Simulation summary

h-Al2Ti ((100) biaxial strain, ε = -3%) was studied in r2SCAN meta-GGA, where its longest Al–neighbour distance in the first coordination sphere equals 2.836 Å and its relative change in the (100) interplanar spacing equals 1.886 %. Ru2LaSiAs (space group I4mm, #107) ((001) biaxial strain, ε = -1%) was studied in r2SCAN meta-GGA, where its density of states N(E) averaged over approximately EF ± 0.2 eV equals 0.442 states/eV per atom, its strain-induced change in total energy equals 3.645 meV per atom and its mean in-plane normal stress in the tension-positive convention equals -3.145 GPa. Hf2ZrSSe5 (space group P3m1, #156) was studied in r2SCAN+rVV10, where its volume equals 24.9 Å³ per atom. LuAlTa2O8 (space group Imm2) was studied in CAM-B3LYP, where its calculated band gap equals 7.61 eV. Within HSE03, ZrSnSiGeO7 (space group P1, #1) is found to have a lowest zone-center optical phonon frequency (negative if imaginary) of 62.13 cm^-1. Within WC, Zr6Ti4CuAg (space group I4/mmm) is found to have a density of states N(E) averaged over approximately EF ± 0.4 eV of 1.188 states/eV per atom. Within GGA-PBEsol, VCu3S4 (space group P-43m, #215) (remark: without LO-TO splitting) is found to have a highest phonon wavenumber at q = 0 (without LO–TO splitting) of 421 cm^-1. SnHf2Mg (space group P4/mmm, #123) was studied in PET-OMAD-S (machine-learned potential), where its elastic stiffness constant C44 equals 72.91 GPa, its Poisson's ratio (Voigt–Reuss–Hill average) equals 0.313, its longitudinal wave velocity of the polycrystalline aggregate equals 3.696 km/s, its polycrystalline shear wave velocity equals 1.928 km/s and its θD from the mean sound velocity equals 234.4 K. Within r2SCAN meta-GGA, Hg3Cd2STe4 (space group Cm, #8) (-2.4% strain along [010], no Poisson relaxation) is found to have a strain-induced change in total energy of 4.031 meV per atom and a uniaxial stress (tension positive) of -1.639 GPa. BaZn2Sn (space group R-3m) was studied in rev-vdW-DF2, where its volume equals 28.2 Å³ per atom. GaCuBa (space group P4/nmm, #129) was studied in GGA-PBEsol, where its ρλ along the c-axis equals 63.49 10⁻¹⁶ Ω m². Hf2Zr4B3C (space group C2) was studied in HSE06 hybrid DFT, where its calculated band gap equals 0.00 eV.